First-principles data

## L21 Ag₂InNd
DFT-r2SCAN results
absorption of a small sphere in water (400 to 700 nm): 17 μm²/μm³
absorption of a small sphere in water (700 to 1350 nm): 6.4 μm²/μm³

## monoclinic Li₃Sn₂Te₆U (space group C2/m, #12)
r2SCAN+rVV10 results
electrons per atom (filled shells, Te 5s): 1.7
band centre from the valence band top (filled shells, Te 5s): -10.97 eV
electrons per atom (filled shells, Te 5p): 4.5
band centre from the valence band top (filled shells, Te 5p): -2.42 eV

## hexagonal C₂SiTa₄Zn (space group P6̄m2, #187)
DFT-r2SCAN results
computed band gap: 0.00 eV

## tetragonal Au₂HoSi₂ (space group I4/mmm, #139)
DFT-r2SCAN results
remark: metallic, and in good metals electrons carry most of the heat
bulk over shear modulus: 2.75
longitudinal sound speed: 4.15 km/s
transverse sound speed: 2.05 km/s
mean sound speed: 2.30 km/s
Debye temperature: 261 K
minimum lattice thermal conductivity: 0.66 W/(m K)

## LaSc2In2 (space group P4/mbm)
DFT-r2SCAN results
formation energy: -0.47 eV per atom

## SrCaPdAl (space group R3m)
r2SCAN+rVV10 results
absorption of a small sphere in water (400 to 700 nm): 61 μm²/μm³
absorption of a small sphere in water (700 to 1350 nm): 7.7 μm²/μm³

## orthorhombic As₃Pd₃Sr₂ (space group Immm, #71)
DFT-r2SCAN results
remark: metallic, and in good metals electrons carry most of the heat
bulk over shear modulus: 2.26
longitudinal sound speed: 4.35 km/s
transverse sound speed: 2.30 km/s
mean sound speed: 2.57 km/s
Debye temperature: 276 K
minimum lattice thermal conductivity: 0.65 W/(m K)

## monoclinic B₂O₆TiYb₂ (space group C2/m, #12)
r2SCAN+U results
computed least direct gap: 0.24 eV
computed band gap with spin-orbit coupling: 0.00 eV

## orthorhombic Ba₂NbO₆Sb (space group Pmmn, #59)
r2SCAN + SOC results
valence spin splitting: 0.00 meV
valence spin splitting coefficient α: 0.00 eV Å
conduction spin splitting: 0.00 meV
conduction spin splitting coefficient α: 0.00 eV Å

## cubic LaLiNiSn (space group F4̄3m, #216)
r2SCAN shifted to the HSE06 gap results
direct absorption at 589 nm: 58 per μm
efficiency of an ideal solar cell 0.5 μm thick by direct absorption: 12.9 %

## CaZn3Al4 (space group P4/mmm)
DFT-r2SCAN results
field gradient Vzz (Ca): 1.72 ×10²¹ V/m²
field gradient's asymmetry (Ca): 0.00
quadrupole coupling size (Ca): 1.70 MHz
highest NQR line (Ca): 0.364 MHz
field gradient Vzz (Al): -0.25 ×10²¹ V/m²
field gradient's asymmetry (Al): 0.52

## orthorhombic F₂INaO₂ (space group Cmcm, #63)
DFT-HSE06 results
computed least direct gap: 6.15 eV
computed band gap with spin-orbit coupling: 5.94 eV
computed least direct gap with spin-orbit coupling: 6.06 eV

## Ca2Au2InGa3 (space group Cm)
DFT-r2SCAN results
elastic constant (C46): 0.1 GPa

## NiSeO4 (space group Pmn21)
r2SCAN+U results
net magnetic moment: 0.00 μB per atom

## Ba2SnTe3 (space group C2/c)
r2SCAN+rVV10 results
mean electron effective mass: 0.32 electron masses

## BaPtAs (space group P-6m2)
r2SCAN+rVV10 results
absorption of a small sphere in water (400 to 700 nm): 29 μm²/μm³
absorption of a small sphere in water (700 to 1350 nm): 4.9 μm²/μm³

## YAu3Zn9 (space group C2/m)
DFT-r2SCAN results
wavelength (dip in reflectance): 480 nm
reflectance (dip in reflectance): 51 %

## monoclinic AsKO₈V₂ (space group C2/m, #12)
DFT-HSE06 results
computed band gap: 4.06 eV

## monoclinic O₄ScV (space group C2/m, #12)
r2SCAN shifted to the HSE06 gap results
onset of direct absorption at 1 per μm: 3.96 eV
computed onset above band gap: 0.13 eV
onset of direct absorption at 10 per μm: 4.04 eV
direct absorption at 589 nm: 0.00 per μm
efficiency of an ideal solar cell 0.5 μm thick by direct absorption: 0.0 %

## Cs2MgHF3 (space group Immm)
DFT-r2SCAN results
mean Bader charge (Cs): 0.87 e
mean Bader charge (Mg): 1.76 e
mean Bader charge (H): -0.78 e
mean Bader charge (F): -0.91 e

## Nb12Zn3Sn (space group Pmmm), 119Sn Mössbauer spectrum
DFT-r2SCAN results
isomer shift against CaSnO3 or SnO2 (Sn): 1.44 mm/s
quadrupole splitting (Sn): -0.14 mm/s
field gradient Vzz (Sn): 1.51 ×10²¹ V/m²
field gradient's asymmetry (Sn): 0.74

## hexagonal Al₃LaPd₂ (space group P6/mmm, #191)
DFT-r2SCAN results
absorption of a small sphere in water (400 to 700 nm): 21 μm²/μm³
absorption of a small sphere in water (700 to 1350 nm): 8.0 μm²/μm³

## orthorhombic B₄MnTaW₂ (space group Pmm2, #25)
DFT-r2SCAN results
bulk modulus: 301 GPa

## tetragonal Li₂NaSe₄V (space group I4̄2m, #121)
r2SCAN+rVV10 results
formation energy: -1.05 eV per atom